Computed values

With DFT-r2SCAN, we obtain for the TiSn4O10 (112) surface in P-1 (terminated by 5 O over Ti2Sn8O10, from the bulk band edges) a CBM depth below vacuum of 5.2 eV.